ferroelectric orthorhombic zirconium dioxide, under biaxial strain of -1% in the (001) plane | PBEsol | longest distance from O to its first shell of neighbours: 2.235 Å | strain normal to the (001) plane: 0.690 %
orthorhombic IrNb2O8Ru in No. 65, ε_[010] = +1.5%, uniaxial | PBE | longest distance from O to its first shell of neighbours: 2.066 Å | mean transverse strain: -0.228 %
PTaO4 in Cmmm, +3% uniaxial strain along [010] | PBEsol | longest distance from O to its first shell of neighbours: 1.756 Å | mean transverse strain: -0.393 %
orthorhombic Ir2O8RuTi in No. 35 | PBE | longest distance from O to its first shell of neighbours: 2.041 Å
triclinic CuWO4 (copper tungstate) in No. 2, ε_[010] = -0.5%, uniaxial | PBE | longest distance from O to its first shell of neighbours: 2.040 Å | mean transverse strain: 0.177 %
ferroelectric sodium nitrite | PBEsol | longest distance from O to its first shell of neighbours: 1.267 Å
orthorhombic HfO6Sr2Ti in No. 38, under biaxial strain of -0.8% in the (001) plane | PBEsol | longest distance from O to its first shell of neighbours: 2.048 Å | strain normal to the (001) plane: 0.630 %
monoclinic Cd2V2O7 (cadmium pyrovanadate) in No. 12, under biaxial strain of -1.2% in the (001) plane | r2SCAN | longest distance from O to its first shell of neighbours: 1.759 Å | strain normal to the (001) plane: 1.477 %
monoclinic NbO8Ti2W in No. 10, under biaxial strain of -1% in the (010) plane | PBEsol | longest distance from O to its first shell of neighbours: 2.030 Å | strain normal to the (010) plane: 0.915 %
monoclinic InLi4O6V in No. 8, under biaxial strain of -0.5% in the (001) plane | PBEsol | longest distance from O to its first shell of neighbours: 1.964 Å | strain normal to the (001) plane: 0.552 %
β-yttrium pyrosilicate, ε_[001] = +2%, uniaxial | r2SCAN | longest distance from O to its first shell of neighbours: 1.637 Å | mean transverse strain: -0.662 %
TiRuO4 in Cmmm, -3% biaxial strain in the (100) plane | PBE | longest distance from O to its first shell of neighbours: 2.002 Å | strain normal to the (100) plane: 1.027 %
monoclinic HfMoO5 in No. 5, 8 GPa | PBEsol | longest distance from O to its first shell of neighbours: 2.141 Å | change in volume: -6.407 %
Sr3NbRu2O9 in Cmmm, -2% biaxial strain in the (001) plane | PBE | longest distance from O to its first shell of neighbours: 2.032 Å | strain normal to the (001) plane: 1.499 %
GeSi3O8 in C2, +1.2% biaxial strain in the (001) plane | r2SCAN | longest distance from O to its first shell of neighbours: 1.739 Å
orthorhombic Pb2ZrTiO6 (PZT 50/50) in No. 25, under biaxial strain of -0.5% in the (100) plane | PBEsol | longest distance from O to its first shell of neighbours: 2.091 Å | strain normal to the (100) plane: 0.377 %
orthorhombic Cd2MgO4Zn in No. 38, under biaxial strain of -3.6% in the (001) plane | PBEsol | longest distance from O to its first shell of neighbours: 2.188 Å | strain normal to the (001) plane: 5.243 %
SnSO4 in Pnma, at 6 GPa | rVV10 | longest distance from O to its first shell of neighbours: 1.509 Å | change in volume: -10.66 %
Si2N2O in Cmc21, +3% biaxial strain in the (100) plane | PBEsol | longest distance from O to its first shell of neighbours: 1.631 Å | strain normal to the (100) plane: -1.464 %
LiInOTe in Pmm2 | LDA | longest distance from O to its first shell of neighbours: 2.113 Å
CuMnO2 in P-1 | r2SCAN | longest distance from O to its first shell of neighbours: 1.938 Å
monoclinic O8SiTi3 in No. 12, under biaxial strain of -1% in the (001) plane | PBEsol | longest distance from O to its first shell of neighbours: 1.979 Å | strain normal to the (001) plane: 1.151 %
monoclinic AsBi4IO4 in No. 12, ε_[100] = +1.5%, uniaxial | PBEsol | longest distance from O to its first shell of neighbours: 2.398 Å | mean transverse strain: -0.328 %
B-niobium(V) oxide in No. 15, ε_[010] = -1.6%, uniaxial | PBEsol | longest distance from O to its first shell of neighbours: 2.197 Å | mean transverse strain: 0.447 %
orthorhombic O6Pb2SbV in No. 25, ε_[010] = -1%, uniaxial | PBEsol | longest distance from O to its first shell of neighbours: 2.107 Å | mean transverse strain: 0.406 %
orthorhombic HfO2 (hafnia) in No. 29 | PBEsol | longest distance from O to its first shell of neighbours: 2.214 Å
orthorhombic HfO6Sr2Zr in No. 25, 9 GPa | PBEsol | longest distance from O to its first shell of neighbours: 2.076 Å | change in volume: -4.908 %
orthorhombic HfO8Ti2V in No. 47 | PBE | longest distance from O to its first shell of neighbours: 2.072 Å
monoclinic O4Pb3Sn in No. 6, under biaxial strain of -2% in the (001) plane | rev-vdW-DF2 | longest distance from O to its first shell of neighbours: 2.446 Å | strain normal to the (001) plane: 1.065 %
orthorhombic PbV2O6 (lead metavanadate) in No. 62 | PBEsol | longest distance from O to its first shell of neighbours: 2.043 Å
MnO2 in Pnnm, +1% uniaxial strain along [001] | PBEsol | longest distance from O to its first shell of neighbours: 1.876 Å | mean transverse strain: -0.331 %
monoclinic Ta2O5 (tantala) in No. 12, ε_[010] = +0.8%, uniaxial | PBEsol | longest distance from O to its first shell of neighbours: 2.072 Å | mean transverse strain: -0.845 %